{"formula": "FeIr7", "sg": "Fm-3m, no. 225", "xc": "DFT (r2SCAN)", "elastic shear modulus [GPa]": 212, "elastic modulus (E) [GPa]": 528}
{"formula": "TlSrCl3", "sg": "Pnma, no. 62", "xc": "DFT (r2SCAN)", "bulk modulus K [GPa]": 22}
{"formula": "Sc6Co5", "sg": "Immm, no. 71", "case": "(011)-oriented surface", "xc": "DFT (r2SCAN)", "surface energy σ [J/m^2]": 1.55}
{"formula": "ScZr2Sb", "sg": "I-4, no. 82", "xc": "DFT (r2SCAN)", "volume [Å^3/atom]": 23.3}